Simulation summary

| Crystal | Space group | Functional | Remark | Formation energy from the elements [eV per atom] |
|---|---|---|---|---|
| tetragonal V2Pd3 | I4/mmm | OFR2 | doubtful: it includes the strain energy of another functional's geometry | -0.23 |
| trigonal SeS2 | P-3m1 | r²SCAN+D3(BJ) | - | 0.25 |
| monoclinic Ba2SbGeAs | P2_1/m | r²SCAN | - | -0.98 |
| tetragonal ScO2 | P4_2/mnm | r²SCAN+rVV10 | - | -2.74 |
| trigonal RuNi3Pt2 | P3m1 | GAM | doubtful: it includes the strain energy of another functional's geometry | 0.13 |
| tetragonal Fe2Co3Pt2Ni | I-4m2 | PBEsol | - | -0.09 |
| tetragonal La2Li3AlGa4 | P-4m2 | PBEsol+D3 | doubtful: it includes the strain energy of another functional's geometry | -0.45 |
| BeCdHgSe3 | P3m1 | r²SCAN | - | -0.53 |
| monoclinic CuSn2As3 | Cc | HSE06 | doubtful: it includes the strain energy of another functional's geometry | -0.12 |
| tetragonal Ni9ZnSb2 | P4/mmm | PBEsol | - | -0.18 |
| rhombohedral AuSnBi | R-3m | r²SCAN+D3(BJ) | - | -0.01 |
| orthorhombic Ca2OS | Pmmn | PBEsol | - | -2.56 |
| rhombohedral Sc4PtCo2Ga | R-3m | PBEsol | - | -0.64 |
| monoclinic TiV6Mn2 | C2/m | PET-OMat-S (machine-learned potential) | - | -0.15 |
| In3Ga2BSb6 | P3m1 | r²SCAN+D4 | doubtful: it includes the strain energy of another functional's geometry | 0.02 |
| Sc2TaN3O | Immm | MACE-MPA-0 (machine-learned potential) | - | -1.55 |